Calculated properties

BiSbSe3 (space group Pnma), Si on Bi's site by the study of a defect in HSE06 (with r2SCAN+rVV10's lattice and size correction) -> EC − ED (HSE06) 0.32 eV, HSE06 acceptor ionisation energy of the defect, measured from the top of the valence band 1.11 eV, HSE06 energy separation between the deepest defect level and the nearest band edge 0.68 eV
triclinic MoO4Zn, Al_Zn by the study of a defect in HSE06 (with r2SCAN's lattice and size correction) -> EC − ED (HSE06) 0.89 eV, HSE06 energy separation between the deepest defect level and the nearest band edge 0.89 eV